With EAM (force field), we obtain for monoclinic Ni₂AgCu₃ [#6] ((001) biaxial strain, ε = +2.4%) a mean atomic volume of 13.0 Å³/atom.
Calculations on tetragonal Gd₂AuAs₄ [#115] with PBEsol yield a net magnetic moment μ of 1.96 Bohr magnetons per atom.